Computed values

When TiCu2P2 (P63/mmc) is calculated with r²SCAN, the quadrupole coupling size (Cu) is 2.40 MHz, the highest NQR line (Cu) is 1.20 MHz, the field gradient Vzz (P) is 3.47 ×10²¹ V/m² and the field gradient's asymmetry (P) is 0.00.
We ran r²SCAN on La2Pd3ZnGa4 intermetallic (P-4m2) and found that its quadrupole coupling size (Zn) is 4.41 MHz and its highest NQR line (Zn) is 1.32 MHz.
When Li3BN2 (P42/mnm) is calculated with r²SCAN, the quadrupole coupling size (N) is 0.424 MHz and the highest NQR line (N) is 0.374 MHz.
We ran r²SCAN+rVV10 on Sr6Ge2NS (P21/c) and found that its quadrupole coupling size (N) is 0.254 MHz, its highest NQR line (N) is 0.243 MHz, its field gradient Vzz (S) is 0.95 ×10²¹ V/m², its field gradient's asymmetry (S) is 0.72, its quadrupole coupling size (S) is 1.60 MHz and its highest NQR line (S) is 0.865 MHz.